Compound; Symmetry; Theory; Average DOS within approximately ±0.4 eV of the Fermi level [states/eV per atom]
O8Ru2TiW; P2/m; r²SCAN; 0.518